Q: What does r2SCAN give for PdIrNb₂ (P4/mmm)?
A: The permittivity at 633 nm (ε1) is -3.7 and the permittivity at 633 nm (ε2) is 37.